First-principles data

At the hybrid DFT (HSE06) level, CsPN2 in Fd-3m, No. 227 shows a computed energy gap of 4.27 eV.
According to DFT (r2SCAN), AuCaSb in P63mc, No. 186 (remark: without LO-TO splitting) has a highest-frequency Γ mode without LO–TO splitting of 211 cm⁻¹.
At the hybrid DFT (HSE06) level, ordered In0.75Al0.25Sb0.75As0.25 in Pmm2, No. 25 shows a highest Gamma-point phonon wavenumber of the calculated cell of 317.9 cm⁻¹ and an alloy formation enthalpy from the Pmm2 parent compounds In3AlAs4 and In3AlSb4 of 17.47 meV per atom.
According to hybrid DFT (HSE06), Ga3Mo in Pm-3m, No. 221 has a V/N of 15.5 Å³ per atom.
According to DFT (PBEsol), AlNi4Ge3 in Im-3m, No. 229 has a V/N of 12.2 Å³ per atom.
At the AM05 level, Ni9In2Sb in P-3m1 (remark: doubtful: it includes the strain energy of another functional's geometry) shows a heat of formation of -0.14 eV per atom.
According to DFT (r2SCAN), PbFe in P6/mmm, No. 191 has a heat of formation of 0.31 eV per atom.
At the rev-vdW-DF2 level, HfSeH2 in R3m (-1.5% biaxial strain in the (0001) plane) shows a lowest optical-branch frequency at the BZ center (negative for an imaginary mode) of 168.1 cm⁻¹.
According to DFT (r2SCAN), In3Hg2CdSb3Se3 in Cm, No. 8 has a V/N of 32.5 Å³ per atom.
According to GLLB-SC, KHSe in I4mm, No. 107 has an effective mass of electrons of 0.47 m_e.
At the DFT (PBEsol) level, BaZnS2 in R-3m shows an elastic constant C13 of 25.89 GPa, an elastic constant C33 of 65.01 GPa, an elastic constant C44 of 0.55 GPa and a VRH Poisson's ratio of 0.448.
At the hybrid DFT (HSE06) level, 3R-CuLaO2 (biaxially strained by +2.4% in the (0001) plane, cell otherwise fixed) shows a computed lowest direct bandgap of 3.909 eV, a strain energy Es of 14.39 meV per atom and an average in-plane stress (σxx + σyy)/2 (tensile > 0) of 5.043 GPa.
At the DFT (PBEsol) level, ordered SrZn0.5Cd1.5SnSi in C2, No. 5 shows a lowest optical-branch frequency at the BZ center (negative for an imaginary mode) of -55.57 cm⁻¹.
According to DFT (PBEsol), ordered Ba0.5Sr0.5AgZn in P-3m1, No. 164 has an elastic constant C44 of 13.91 GPa, a free-carrier plasma energy averaged over all directions of 4.603 eV, an ab-plane unscreened plasma frequency of 5.238 eV, a bare c-axis plasma frequency ωp,c of 2.951 eV, a ρ × λ (directional average) of 16.22 10⁻¹⁶ Ω m² and a basal-plane resistivity scaling figure of merit (ρ0λ) of 13.24 10⁻¹⁶ Ω m².
At the PET-OMat-S (machine-learned potential) level, Al2Ni3PdTi2 in P-4m2, No. 115 shows an incompressibility of 160 GPa.
According to DFT-LDA, V3TiCN3 in Pm-3m, No. 221 has a near-Fermi-level density of states (DOS, window half-width ≈ 0.2 eV) of 0.652 states/eV per atom.
According to DFT (r2SCAN), Mg2SiO4 in Cmc21 has a cell length a of 2.764 angstrom, a unit-cell parameter b of 9.376 angstrom, a c-axis lattice parameter of 9.365 angstrom, a volumetric mass density of 3.850 g/cm3, an average nearest-neighbor distance of 1.846 angstrom and a minimum first-shell distance around Si of 1.711 angstrom. Measurements on Mg2SiO4 (olivine, Pnma) find a density of 3.217 g/cm³.
At the DFT (PBEsol) level, AlAuSe2 in P2/c, No. 13 shows a transverse wave speed cT in a polycrystalline solid of 1.831 km/s and a Debye temperature derived from elastic moduli of 219.7 K.
At the rev-vdW-DF2 level, CaBa2SbBr2Cl in P4/mmm, No. 123 shows a Debye temperature derived from elastic moduli of 198.4 K.
At the DFT (r2SCAN) level, VFe2Ni in P4/mmm (at 2.5 GPa) (remark: doubtful) shows a lowest optical-branch frequency at the BZ center (negative for an imaginary mode) of 210.2 cm⁻¹.
According to DFT-LDA, InGa2BAs2P2 in Cm (remark: doubtful: it includes the strain energy of another functional's geometry) has a heat of formation of -0.12 eV per atom.
According to DFT (PBEsol), GaAlP2 in R-3m (+2% biaxial strain in the (0001) plane) (remark: without LO-TO splitting) has a highest-frequency Γ mode without LO–TO splitting of 452 cm⁻¹.
At the SevenNet-l3i5 (machine-learned potential) level, ordered LiGaSe0.5Te1.5 in C2, No. 5 shows a lowest optical-branch frequency at the BZ center (negative for an imaginary mode) of 49.98 cm⁻¹.
According to DFT (r2SCAN), InAl5Sb6 in C222 (remark: without LO-TO splitting) has a highest-frequency Γ mode without LO–TO splitting of 334 cm⁻¹.
According to DFT (PBEsol), stannite Cu2ZnGeS4 in I-42m (-1.5% biaxial strain in the (001) plane) has a V/N of 18.0 Å³ per atom.
At the SCAN0 level, ZrMg2O4 in Pbam, No. 55 (fixed Mg2TiO4 cell) shows a computed lowest direct bandgap of 6.501 eV.
At the DFT-LDA level, ordered Mg0.4Cd0.4Hg0.2Se0.2Te0.8 in Cm, No. 8 (remark: doubtful: it includes the strain energy of another functional's geometry) shows a heat of formation of -0.52 eV per atom.
At the DFT (PBEsol) level, full-Heusler AlFe2Ta shows a VRH Poisson's ratio of 0.242, a longitudinal wave speed cL in a polycrystal of 6.426 km/s, a transverse wave speed cT in a polycrystalline solid of 3.750 km/s and a Debye temperature derived from elastic moduli of 534.0 K.
At the TM level, PtIr2Cr3Zr6 in Cmmm, No. 65 shows a magnetic moment of 0.24 μB per atom.
According to HSE06+D3(BJ), 3R-Ta2CS2 has a V/N of 15.0 Å³ per atom.
At the DFT (r2SCAN) level, MgO2 in Pa-3 (remark: without LO-TO splitting) shows a highest-frequency Γ mode without LO–TO splitting of 909 cm⁻¹.
At the DFT (r2SCAN) level, AgFrF5 in C2/m, No. 12 (biaxially strained by +2% in the (010) plane, cell otherwise fixed) shows a near-Fermi-level density of states (DOS, window half-width ≈ 0.2 eV) of 0.075 states/eV per atom, a strain energy Es of 1.865 meV per atom and an average in-plane stress (σxx + σyy)/2 (tensile > 0) of 0.766 GPa.